{"formula": "Ca2O4Pt", "sg": "Cmmm", "case": "neutral point defect Va_O (4-fold site), 28-atom simulation cell", "xc": "GW (G₀W₀@r2SCAN)", "computed gap between filled and empty levels [eV]": 2.129}
{"formula": "PdSiZr", "sg": "Pnma", "case": "point defect Ti_Zr, 1-in-8 replacement", "xc": "r2SCAN meta-GGA", "computed gap between filled and empty levels [eV]": 0.000}
{"formula": "AsIn7Sb6", "sg": "I-4m2", "case": "point defect Cd_In (site 2 of 4), 1-in-14 replacement", "xc": "HSE06 hybrid DFT", "computed gap between filled and empty levels [eV]": 0.000}
{"formula": "tetragonal scheelite bismuth vanadate", "case": "point defect Y_V, Y doping level: 12.5%", "xc": "r2SCAN meta-GGA", "computed gap between filled and empty levels [eV]": 1.137}